LiBe2BO4 (Pc) by r²SCAN → formation enthalpy -2.73 eV per atom